Computed values

formula; system; functional; remark; ligand uptake energy (negative = exothermic) [eV]
InF3(01-12); reaction In(acac)* + F* + Sn(acac)2(g) → In(acac)2* + SnF(acac)(g) at a top In atom (originally bonded to 6 F), 1.17 nm² cell; RPBE//r²SCAN+rVV10; "not checked against measurements; a state may be metastable; crowded by its periodic images"; 0.66
α-AlF3(11-20); reaction Al* + F* + CH4(g) → Al(CH3)* + HF(g) at a top Al atom (originally bonded to 5 F), 1.39 nm² cell; r²SCAN+rVV10; not checked against measurements; 1.88
chlorinated monoclinic HfO2(-111), with 9.2 Cl per nm²; reaction HfI* + Cl* + HI(g) → HfI2* + HCl(g) at a top Hf atom (originally bonded to 4 O and 3 Cl), 1.31 nm² cell; r²SCAN+rVV10; "not checked against measurements; includes the strain of a crowded layer; may include a rearrangement of the surface"; 0.19
NiCl₂(10-14) with a single extra NiCl₂ formula unit; reaction Ni* + Cl* + CH4(g) → Ni(CH3)* + HCl(g) at the added Ni atom (originally bonded to 4 Cl), 1.44 nm² slab cell; RPBE//r²SCAN+rVV10; "not checked against measurements; another spin state is close in energy; its electronic state is in doubt"; 1.07
β-ZrF₄(100) slab; reaction Zr(C2H5)3* + F* + C2H6(g) → Zr(C2H5)4* + HF(g) at a top Zr atom (originally bonded to 6 F), 1.54 nm² slab cell; r²SCAN+rVV10; not checked against measurements; 4.07
CoCl₂(10-14) slab; reaction CoI* + Cl* + HI(g) → CoI2* + HCl(g) at a top Co atom (originally bonded to 5 Cl), 1.49 nm² slab cell; rev-vdW-DF2//r²SCAN+rVV10; not checked against measurements; -0.25
amorphous Al₂O₃ at zero adsorbate coverage; reaction AlCl3* + PMe3(g) → AlCl3(PMe3)* at a top Al atom (originally bonded to 3 O), 1.11 nm² slab cell; HSE06-D3(BJ)//r²SCAN+rVV10; "not checked against measurements; a state may be metastable; one patch of a glass that a learned potential made"; -1.13
clean (111) surface of bixbyite In₂O₃; reaction In(Me2amd)2* + H(Me2amd)(g) → In(Me2amd)3* + H* (on O) (Me2amd = N,N'-dimethylacetamidinate) at a top In atom (originally bonded to 5 O), 1.78 nm² slab cell; HSE06-D3(BJ)//r²SCAN+rVV10; "not checked against measurements; a state may be metastable"; -1.38
fivefold site of GaF₃(01-12); reaction GaI* + F* + SiI4(g) → GaI2* + SiFI3(g) at a top Ga atom (originally bonded to 5 F), 2.01 nm² slab cell; rev-vdW-DF2//r²SCAN+rVV10; "not checked against measurements; a state may be metastable"; -0.43
β-ZrF₄(-111) slab; reaction Zr* + F* + Hhfac(g) → Zr(hfac)* + HF(g) at a top Zr atom (originally bonded to 6 F), 1.80 nm² slab cell; HSE06-D3(BJ)//r²SCAN+rVV10; not checked against measurements; -0.17
CuI(110) slab; reaction Cu(CO)* + CO(g) → Cu(CO)2* at a top Cu atom (originally bonded to 3 I), 1.52 nm² slab cell; RPBE//r²SCAN+rVV10; "not checked against measurements; a state may be metastable; includes a rearrangement of the surface"; 0.12
fluorinated rutile SnO₂(110) surface with F coverage of 9.3 nm⁻²; reaction SnCl2* + F* + HCl(g) → SnCl3* + HF(g) at a top Sn atom (originally bonded to 5 O and 1 F), 1.29 nm² slab cell; RPBE//r²SCAN+rVV10; "not checked against measurements; a state may be metastable; sensitive to the slab's thickness"; -0.72
bare wurtzite ZnO(10-10); reaction ZnCl2(NMe3)* + NMe3(g) → ZnCl2(NMe3)2* at a top Zn atom (originally bonded to 3 O), 1.34 nm² cell; r²SCAN+rVV10; "not checked against measurements; a state may be metastable"; -0.61
LiF(100) slab; reaction Li* + F* + C2H6(g) → Li(C2H5)* + HF(g) at a top Li atom (originally bonded to 5 F), 1.18 nm² slab cell; rev-vdW-DF2//r²SCAN+rVV10; not checked against measurements; 3.79
fluorinated bixbyite Y2O3(111), with 3.1 F per nm²; reaction Y* + F* + Al(CH3)3(g) → Y(CH3)* + AlF(CH3)2(g) at a top Y atom (originally bonded to 3 O and 3 F), 1.94 nm² cell; ωB97M-V//r²SCAN+rVV10; not checked against measurements; 0.86
Ga₂O₃(010) (β phase, bare surface); reaction Ga(hfac)2* + Hhfac(g) → Ga(hfac)3* + H* (on O) at a top Ga atom (originally bonded to 3 O), 1.37 nm² slab cell; ωB97M-V//r²SCAN+rVV10; "not checked against measurements; a state may be metastable; crowded by its periodic images; the surface is metastable, as it has a lower form"; -2.30
YF₃(010) slab; reaction Y(acac)* + F* + Sn(acac)2(g) → Y(acac)2* + SnF(acac)(g) at a top Y atom (originally bonded to 8 F), 1.66 nm² slab cell; rev-vdW-DF2//r²SCAN+rVV10; "not checked against measurements; a state may be metastable"; -0.07
SnF₄(001) slab; reaction Sn* + F* + H2(g) → SnH* + HF(g) at a top Sn atom (originally bonded to 6 F), 1.65 nm² slab cell; RPBE//r²SCAN+rVV10; "not checked against measurements; a state may be metastable"; 0.04
ZnF₂(110) slab; reaction Zn(HCOO)* + F* + HCOOH(g) → Zn(HCOO)2* + HF(g) at a top Zn atom (originally bonded to 5 F), 1.65 nm² slab cell; rev-vdW-DF2//r²SCAN+rVV10; "not checked against measurements; a state may be metastable"; -0.04
ScF₃(100) surface at a six-coordinate site; reaction Sc(CH3)* + F* + Al(CH3)3(g) → Sc(CH3)2* + AlF(CH3)2(g) at a top Sc atom (originally bonded to 6 F), 1.62 nm² slab cell; HSE06-D3(BJ)//r²SCAN+rVV10; not checked against measurements; 0.94
fluorinated monoclinic HfO2(-111), with 18.3 F per nm²; reaction Hf(acac)2* + F* + Hacac(g) → Hf(acac)3* + HF(g) at a top Hf atom (originally bonded to already come out onto the surface, 6.3 Å from its site, and has 6 F), in a rebuilt form of the surface, 1.31 nm² cell; ωB97M-V//r²SCAN+rVV10; "not checked against measurements; crowded by its periodic images; the surface has many rebuilt forms, and lower ones may exist; the surface is metastable, as it has a lower form"; -0.27
β-phase Si₃N₄(0001) with surface densities of 6.0 nm⁻² for fluorine and 6.0 nm⁻² for NH; reaction Si* + F* + Hhfac(g) → Si(hfac)* + HF(g) at a top Si atom (originally bonded to 3 N and 1 F), 1.50 nm² slab cell; r²SCAN+rVV10; not checked against measurements; 0.62
bare rutile-phase TiO₂(110) slab; reaction Ti* + Htfac(g) → Ti(tfac)* + H* (on O) (tfac = trifluoroacetylacetonate) at a top Ti atom (originally bonded to 5 O), 1.15 nm² slab cell; RPBE//r²SCAN+rVV10; "not checked against measurements; sensitive to the slab's thickness"; -0.12
a-HfF₄; reaction HfH2* + F* + SiH4(g) → HfH3* + SiH3F(g) at a top Hf atom (originally bonded to 6 F), 1.39 nm² slab cell; r²SCAN+rVV10; "not checked against measurements; includes a rearrangement of the surface; one site of one small amorphous model"; 0.93